Task: estimate the CHGNet 0.3.0 (machine-learned potential) result for ordered Sn0.125Si0.875 (I-42m, tetragonal).
Answer: volume 22 Å³/atom

Task: estimate the MACE-MPA-0 (machine-learned potential) result for gamma titanium aluminide (+2.25% axial strain along [110] at fixed cross-section) (remark: without LO-TO splitting).
Answer: highest zone-center phonon 263 cm-1

Q: What does PBEsol+DMFT give for VAu3 (Pm-3m)?
A: The largest lasting moment of a d shell in the paramagnet is 3.336 μB and the largest instantaneous moment of a d shell is 3.489 μB.

Task: estimate the SCAN+rVV10 result for Cr6FeNi5 (Immm, orthorhombic).
Answer: computed band gap 0.0 eV